| Compound | Symmetry | Case | Method | Remark | Result |
|---|---|---|---|---|---|
| CaMgAu<sub>4</sub>In<sub>2</sub> | R-3m, No. 166 | - | GGA-PBEsol | - | bulk modulus B<sub>0</sub> 81 GPa |
| SrCa2Zn2 | Cmmm | - | PET-OMAD-S (machine-learned potential) | - | Hill-averaged shear modulus G<sub>H</sub> 12.52 GPa; Young's modulus E in the Hill approximation 31.93 GPa; Poisson's ratio from the Hill-averaged bulk and shear moduli 0.275; aggregate compressional wave velocity V<sub>P</sub> 3.527 km/s; speed of sound (shear waves, polycrystal) 1.964 km/s; θ<sub>D</sub> from the mean sound velocity 208.3 K |
| Mg<sub>4</sub>CoIr<sub>3</sub>Sn<sub>4</sub> | I-42m, No. 121 | - | PBEsol+DMFT | - | largest paramagnetic-state d-shell local moment at long times 0.288 μB; largest instantaneous d-shell moment m<sub>inst</sub> 1.389 μB; quasiparticle mass renormalization 1.169 |
| Mg<sub>3</sub>Ag<sub>4</sub>Al | I4/mmm, No. 139 | substitutional Ca impurity at the Mg site (14-fold site), 1 in 15 | LDA | - | DOS within ~0.4 eV of E<sub>F</sub> 0.256 states/eV per atom |
| In<sub>4</sub>Al<sub>7</sub>GeP<sub>12</sub> | P1, No. 1 | close pair | HSE | - | computed maximum gap around the Fermi energy 1.240 eV; computed energy separation between the highest filled and lowest empty states 0.703 eV |
| MgCdZn<sub>2</sub>Te<sub>4</sub>(11-20) surface | P3m1, No. 156 | 8.8 Å film | GGA-PBEsol | - | ionization potential (IP) 5.54 eV |
| Pd<sub>3</sub>NiGe<sub>4</sub> | Pm, No. 6 | neutral Pd-on-Ni antisite, 32-atom cell, from the pure elements | HSE | doubtful: it includes the strain energy of another functional's geometry | energy of formation -0.56 eV |
| PtCu<sub>3</sub> | P6<sub>3</sub>/mmc, No. 194 | - | r²SCAN | - | DOS within ~0.2 eV of E<sub>F</sub> 0.340 states/eV per atom |
| Cr<sub>5</sub>S<sub>8</sub> | C2/m, No. 12 | neutral interstitial N, 26-atom cell | HSE | not the ground state | largest local magnetic moment (spin contribution) 2.897 μB |
| Hf<sub>2</sub>CSi | P6<sub>3</sub>/mmc, No. 194 | neutral Hf self-interstitial, 32-atom cell | GGA-PBEsol | doubtful: the result may have an error that comes from the set-up or the analysis | maximum displacement of a host atom from its unrelaxed position 2.429 angstrom |
| W<sub>3</sub>GeSi<sub>5</sub> | Fmm2, No. 42 | - | r²SCAN+D3(BJ) | - | DOS within ~0.4 eV of E<sub>F</sub> 0.111 states/eV per atom |
| In<sub>4</sub>GaAs<sub>3</sub>Sb<sub>2</sub> | Cm, No. 8 | neutral vacancy on the Sb sublattice (next to 1 Ga and 3 In), 30-atom cell | mBEEF | doubtful: the moment doesn't fit the electron count, so bands are partly filled on this k-mesh | total magnetization of the cell 0.855 μB; largest local magnetic moment (spin contribution) 0.091 μB |